| Formula | Space group | Case | Method | Remark | Result |
|---|---|---|---|---|---|
| bare Rh(111) | - | band of the symmetric Rh-O stretch of O bonded to C and three Rh (mixed with the skeletal bend at Rh bonded to O and 9 Rh; one mode per cell) at the reacting site before the step OMe* + H* → MeOH (earlier: MeOH dissociates at a bond to H), 1.0 nm² cell | rev-vdW-DF2 | not checked against measurements | infrared intensity (per cell, field normal to the surface) 0.8 km/mol |
| the reaction Ru(CH3)Cp(CO)2* → Ru(CH3)(CO)2* + (Cp)* on Ru(0001) precovered with 10.1 O per nm² | - | 1.59 nm² cell | rev-vdW-DF2 | this method missed its lab check on clean surfaces' barriers; DFT didn't follow the whole path; the clean surface's value is doubtful; it binds differently on the clean surface | energy of the transition state less that on the clean surface, both relative to the gas 3.08 eV |
| surface step Al(C2H5)3(ads) → Al(C2H5)2(ads) + C2H5(ads) on Al/Ir-terminated IrAl(110) with a preadsorbed Cl coverage of 6.8 nm⁻² | - | supercell area of 1.02 nm² | harmonic transition-state theory on optB88-vdW//rev-vdW-DF2 | the same calculation in rev-vdW-DF2 missed its lab check on clean surfaces' barriers; an adsorbed state may be short-lived; it may split as it lands; the saddle is mainly another motion than the bond's breaking; may be too fast, as any rise to the separated fragments isn't counted | log10 of the forward rate constant in s⁻¹ (200 °C) 9.0; log10 of the forward rate constant in s⁻¹ (300 °C) 9.6; log10 of the forward rate constant in s⁻¹ (400 °C) 10.0 |
| aqueous cleavage of the Si-Si bond of Si(OH)-Si at a corner of a ten-atom cage cut from silicon and capped with H, as on a (111) face (a cluster model of silicon) by acid hydrolysis with H3O⁺ | - | 3 more waters included explicitly, 1 mol dm⁻³ etchant, proceeds directly with no adduct | PBE0-D3(BJ)/SMD//B3LYP-D4 | this method missed its lab check; the change with temperature is unreliable; probably too high, as the hydronium must stay beside the bond | log10 of the Eyring rate per bond in s⁻¹ (80 °C, 1 mol/L of etchant) -12.0; log10 of the Eyring rate per bond in s⁻¹ (160 °C, 1 mol/L of etchant) -9.5 |
| SiCl3 adsorbed on Si-terminated PtSi(011) (axes b < a < c) precovered with 5.1 Cl per nm² | - | 1.58 nm² cell | rev-vdW-DF2 | this method missed its lab check on clean surfaces; the surface itself rearranges; the layer rearranges into a higher form than its reference, and a lower one may exist | formation energy (against HCl(g), SiH4(g) and H2(g)) -2.06 eV; change in adsorption energy from the clean surface (positive if weaker) 1.44 eV |
| Si(110) with adsorbed H covering the rest of the surface | - | band of the rock of SiH3 bonded to Ge (2 modes per cell) at the reacting site after the step SiH4(g) → SiH3* + H* (at two bonded surface atoms (bare Ge and bare Ge)), 1.3 nm² surface cell | r2SCAN+rVV10 | not checked against measurements; the product may have lower forms | infrared intensity (per cell, field normal to the surface) 1.2 km/mol |
| rhombohedral BaO3Ti | - | Y dopant on a Ti site | HSE06 | the host's gap is unsure; not checked against measurements | transition level above valence band (+1/-1) 0.75 eV; transition level below conduction band (+1/-1) 3.41 eV |
| amorphous In-Zn-O with In:Zn = 1:3 | - | O atom (bonded to 1 In and 3 Zn; 3.28 Å from the defect) at an O vacancy (charge +2; the missing O was bonded to 1 In and 3 Zn; nearest metals Zn at 2.2 Å, Zn at 2.2 Å, In at 2.6 Å, Zn at 2.6 Å and Zn at 3.5 Å) | r2SCAN | such values missed their lab check; a learned potential made the glass | quadrupole coupling C_Q of ¹⁷O 2.61 MHz; field-gradient asymmetry η 0.64 |
| interstitial H near the interface of HfSiO4 on Si(001) | - | 0.2 Å into the amorphous HfSiO4 from interface 2, the lower (001) face of Si against HfSiO4, bonded to 1 O at charge +1, bonded to 1 Si at charge -1, Fermi level at the VBM of Si, against H2 molecules | HSE06 | one site in one model; its depth differs with its charge; not checked against measurements | formation energy (charge +1) -0.02 eV |
| 3C-CSi | - | Mg dopant on a Si site, total magnetic moment 2 μB for q = 0 and 1 μB for q = -1 | DD-r2SCAN | - | mass-weighted displacement ΔQ between the charge states (0/-1) 0.78 amu^½ Å; largest displacement of an atom between the charge states (0/-1) 0.08 Å |
| RuAl | Pm-3m | Br trapped at a vacancy of Ru, Br next to 8 Al and 6 Ru | r2SCAN | not checked against measurements; the small cell strains the interstitial, raising its energy | binding energy of interstitial Br to the vacancy (positive if they attract, without zero-point energy) 5.20 eV; binding energy of interstitial Br to the vacancy (positive if they attract, with zero-point energy) 5.23 eV |
| Pca2₁ HfO2 with Ca on 6.25% and W on 6.25% of the cation sites | - | zero pressure, single Hf28Ca2W2O64 SQS realization, uniform (no nucleation or domain walls) switching via Pbcm with through-plane O displacement past the cations | PBEsol | the same calculation in r2SCAN+rVV10 missed its lab check; real films switch at far lower fields | intrinsic coercive field from the path's steepest slope (forward) 18.4 MV/cm; intrinsic coercive field from the path's steepest slope (backward) 18.4 MV/cm |